According to PBEsol, Zn2PAt [I-42d] has a ΔH<sub>f</sub> of -0.32 eV atom⁻¹.
At the SevenNet-0 (machine-learned potential) level, rhombohedral TaBSe [R-3m] (remark: doubtful: it includes the strain energy of another functional's geometry) shows a ΔH<sub>f</sub> of -0.70 eV atom⁻¹.